{"formula": "Ga-Zn-O in the amorphous phase (Ga:Zn at. ratio 2:1)", "case": "Zn atom (bonded to 4 O; to 3 O without the defect; 2.97 Å from the defect) at interstitial H (charge -1; as H on metal; nearest metals Ga at 1.6 Å, Ga at 2.7 Å, Zn at 3.0 Å, Zn at 3.0 Å and Ga at 3.1 Å)", "xc": "r²SCAN", "remark": "such values missed their lab check; a learned potential made the glass; usually not the lowest form at this charge", "⁶⁷Zn NQCC (C_Q) [MHz]": -7.2, "η (EFG)": 0.45}
{"formula": "Ga-Zn-O in the amorphous phase (Ga:Zn at. ratio 1:5)", "case": "Zn atom (bonded to 3 O at 1.89 to 1.92 Å), quenched sample no. 3, free of defects", "xc": "r²SCAN", "remark": "such values missed their lab check; a learned potential made the glass", "⁶⁷Zn NQCC (C_Q) [MHz]": 52.1, "η (EFG)": 0.23}
{"formula": "amorphous In-Zn oxide (In:Zn = 1:2)", "case": "Zn atom (bonded to 4 O; 3.88 Å from the defect) (the lower in coupling of 2 such) at an O vacancy (charge 0; the missing O was bonded to 4 Zn; nearest metals Zn at 1.6 Å, Zn at 1.7 Å, Zn at 1.8 Å, Zn at 2.4 Å and Zn at 3.4 Å)", "xc": "r²SCAN", "remark": "such values missed their lab check; a learned potential made the glass", "⁶⁷Zn NQCC (C_Q) [MHz]": 15.3, "η (EFG)": 0.65}
{"formula": "amorphous phase of In-Ga-Zn-O with 3:1:1 cation stoichiometry", "case": "Zn atom (bonded to 4 O; 2.81 Å from the defect) at interstitial H (charge +1; as a hydroxyl; nearest metals Ga at 2.4 Å, In at 2.6 Å, In at 2.7 Å, Zn at 2.8 Å and In at 3.0 Å)", "xc": "LAK on r²SCAN geometries", "remark": "such values missed their lab check; a learned potential made the glass", "⁶⁷Zn NQCC (C_Q) [MHz]": 12.1}
{"formula": "amorphous phase of In-Ga-Zn-O with 1:2:1 cation stoichiometry", "case": "Zn atom (bonded to 4 O at 1.89 to 2.23 Å), quenched sample no. 6, free of defects", "xc": "HSE06 on r²SCAN geometries", "remark": "such values missed their lab check; a learned potential made the glass", "⁶⁷Zn NQCC (C_Q) [MHz]": 27.8}
{"formula": "amorphous In-Ga-Zn oxide (In:Ga:Zn = 1:3:6)", "case": "Zn atom (bonded to 4 O; 2.65 Å from the defect) at interstitial H (charge -1; as a hydroxyl; nearest metals Zn at 2.6 Å, Zn at 2.7 Å, Zn at 2.9 Å, Ga at 3.0 Å and In at 3.2 Å)", "xc": "r²SCAN", "remark": "such values missed their lab check; a learned potential made the glass; it may ionize in a larger cell; metals trap two of the electrons, and in HSE06 such forms are almost never as stable as charge +1; the sign means little, as η is near 1", "⁶⁷Zn NQCC (C_Q) [MHz]": 10.6, "η (EFG)": 0.95}
{"formula": "amorphous phase of In-Ga-Zn-O with 1:4:1 cation stoichiometry", "case": "Zn atom (bonded to 4 O; 3.94 Å from the defect) at interstitial H (charge -1; as H on metal; nearest metals Ga at 1.6 Å, Zn at 1.8 Å, Ga at 2.8 Å, Ga at 2.9 Å and In at 3.1 Å)", "xc": "HSE06 on r²SCAN geometries", "remark": "such values missed their lab check; a learned potential made the glass; usually not the lowest form at this charge; includes a lasting rearrangement of the glass", "⁶⁷Zn NQCC (C_Q) [MHz]": 27.5}
{"formula": "amorphous phase of In-Ga-Zn-O with 4:2:3 cation stoichiometry", "case": "Zn atom (with a share of the trapped electrons; neighbours O at 1.86, 2.00 and 2.21 Å; nearest metal In at 2.60 Å; 1.64 Å from the defect) at an O vacancy with one H 3.7 Å away (charge -1; as H on metal; the missing O was bonded to 1 In, 1 Ga and 2 Zn; the metals nearest to the vacant site are Zn at 1.6 Å, In at 2.0 Å, In at 2.2 Å, Zn at 2.3 Å and Ga at 3.0 Å)", "xc": "r²SCAN", "remark": "such values missed their lab check; a learned potential made the glass; it may ionize in a larger cell; metals trap two of the electrons, and in HSE06 such forms are almost never as stable as charge +1; the sign means little, as η is near 1", "⁶⁷Zn NQCC (C_Q) [MHz]": -26.4, "η (EFG)": 0.88}